{"formula": "AlFe6SbN2", "sg": "Fm-3m", "xc": "PET-OMat-S (machine-learned potential)", "wavenumber of the lowest-lying optical phonon at the Brillouin zone centre (negative if imaginary) [cm⁻¹]": 47.83}
{"formula": "Re2Hf", "sg": "P6_3/mmc", "case": "+1.5% equibiaxial strain in (0001), other strain components zero", "xc": "DFT-PBEsol", "wavenumber of the lowest-lying optical phonon at the Brillouin zone centre (negative if imaginary) [cm⁻¹]": 67.94}